Simulation summary

Calculations on NaCaIBr2 (P-1, #2) with r²SCAN+rVV10 yield a mean electron effective mass of 0.38 electron masses.
Calculations on Ba3Ti3O6(BO3)2 (P-62m, #189) with DFT (r2SCAN) yield a mean electron effective mass of 1.24 electron masses.
Calculations on rocksalt CaTe with DFT (r2SCAN) yield a mean electron effective mass of 0.38 electron masses.
Calculations on Li8GeO6 (Cm) with DFT (r2SCAN) yield a mean electron effective mass of 0.61 electron masses.
With r²SCAN+D4, we obtain for ScTeI (F-43m, #216) a mean electron effective mass of 0.76 electron masses.
With DFT (r2SCAN), we obtain for Mg2MnSbN (P4/mmm, #123) a mean electron effective mass of 0.34 electron masses.
Calculations on Si7AsH7 (P1, #1) with r²SCAN+rVV10 yield a mean electron effective mass of 0.44 electron masses.
Calculations on Tl2CuTaSe4 (Fddd, #70) with DFT-PBE yield a mean electron effective mass of 1.08 electron masses.
Calculations on Cu2WSe4 (I-42m) with r²SCAN+rVV10 yield a mean electron effective mass of 1.68 electron masses.
Calculations on ZnAsS3 (C2/m, #12) with DFT (r2SCAN) yield a mean electron effective mass of 0.59 electron masses.
Calculations on Sr2VN3 (C2/c) with DFT (r2SCAN) yield a mean electron effective mass of 0.89 electron masses.
Calculations on Ba2HfSnO6 (Fm-3m, #225) (carriers: electrons) with HSE06 with spin-orbit coupling where it matters yield a mean electron effective mass of 0.37 electron masses.
With HSE06 with spin-orbit coupling where it matters, we obtain for Ca3PCl3 perovskite a mean electron effective mass of 0.53 electron masses.
Calculations on SrGeTeO6 (P312, #149) with DFT (r2SCAN) yield a mean electron effective mass of 0.48 electron masses.
Calculations on HfSnO3 (R-3) with DFT (r2SCAN) yield a mean electron effective mass of 0.90 electron masses.
With DFT (r2SCAN), we obtain for Cd2SiO4 (I4/mmm, #139) a mean electron effective mass of 0.29 electron masses.
Calculations on In3P2SI (Pmn2_1, #31) with r²SCAN+rVV10 yield a mean electron effective mass of 0.17 electron masses.
Calculations on CdAs2 (I4122) with r²SCAN+rVV10 yield a mean electron effective mass of 0.22 electron masses. In experiments on CdAs2 (I4122), the electron mass is 0.2 m_e.
With DFT (r2SCAN), we obtain for CsAgO2 (Cmcm, #63) a mean electron effective mass of 2.28 electron masses.
Calculations on La4O5Te (P-3m1, #164) with DFT (r2SCAN) yield a mean electron effective mass of 1.06 electron masses.
Calculations on KCuAl2Te4 (Ama2, #40) with r²SCAN+rVV10 yield a mean electron effective mass of 0.77 electron masses.
Calculations on TlFeS2 (C2/m) with DFT (r2SCAN) yield a mean electron effective mass of 3.56 electron masses.
With r²SCAN+D4, we obtain for La2GeI2 (R-3m, #166) a mean electron effective mass of 0.51 electron masses.
Calculations on ZnBeSe2 (I-42d, #122) with DFT (r2SCAN) yield a mean electron effective mass of 0.22 electron masses.
Calculations on InSiHS (P-3m1, #164) with r²SCAN+rVV10 yield a mean electron effective mass of 0.35 electron masses.
With DFT (r2SCAN), we obtain for NaSrP (P-62m, #189) a mean electron effective mass of 0.35 electron masses.
With DFT (r2SCAN), we obtain for Si3P2 (C2/m, #12) a mean electron effective mass of 0.31 electron masses.
With r²SCAN+rVV10, we obtain for In3AsSe3 (R3m, #160) a mean electron effective mass of 0.16 electron masses.
Calculations on CaPoO3 (R3c, #161) with DFT (r2SCAN) yield a mean electron effective mass of 1.08 electron masses.
Calculations on α-HfNI with DFT (r2SCAN) yield a mean electron effective mass of 0.45 electron masses.
With r²SCAN+rVV10, we obtain for NaMn2AuP2 (I4mm, #107) a mean electron effective mass of 0.80 electron masses.
Calculations on RbAuI2Br2 (P2_1/c, #14) with r²SCAN+rVV10 yield a mean electron effective mass of 2.58 electron masses.